Simulation summary

formula, symmetry, case, theory, remark, result
Sr6Si2O, #14, N_{i} center, "the study of a defect (r2SCAN, against HSE06's band edges)", -, defect formation enthalpy at mid-gap E_F under the growth conditions most favourable to the defect -0.74 eV; interstitial formation energy at mid-gap (elemental reference) -2.87 eV
Nb8BaO14, #55, "V_{O}^0 center, at the O-rich extreme", r2SCAN meta-GGA, -, ΔE_f 5.08 eV
BePd2Ti, #123, -, r2SCAN meta-GGA, the magnetic order is undecided, largest local moment 0.65 μ_B; magnetization 0.00 T; magnitude of the spin polarisation of the Fermi-level density of states 0.00 %; energy of the lowest non-ferromagnetic order relative to the ferromagnetic state -2 meV per magnetic atom
HfCuTlSe3, #63, -, r2SCAN meta-GGA, -, lowest antisite pair formation energy 1.90 eV
BiCu3O6, Cmmm, -, r2SCAN meta-GGA, -, E_f -0.72 eV per atom
PtSrSi3 (110) surface, #107, -, r2SCAN meta-GGA, -, surface energy γ 1.02 J/m^2
Fe4Cr, #69, -, r2SCAN meta-GGA, -, calculated electronic band gap 0.00 eV
RhCu2O5, #15, -, r2SCAN meta-GGA, -, ρ_calc 6.39 g/cm3; formation energy ΔE_cp relative to the most competing phases 87 meV/atom; cohesion energy 4.09 eV per atom